Compound  Symmetry  Theory  Electrons per atom (filled shells, Fe 3d)  Band centre from the Fermi level (filled shells, Fe 3d) [eV]  Electrons per atom (filled shells, Ir 5d)  Band centre from the Fermi level (filled shells, Ir 5d) [eV]  Electrons per atom (filled shells, Al 3p)  Band centre from the Fermi level (filled shells, Al 3p) [eV]
tetragonal FeIr3Al4  P4/mmm, #123  r2SCAN  7.2  -1.18  8.2  -3.60  2.2  -4.79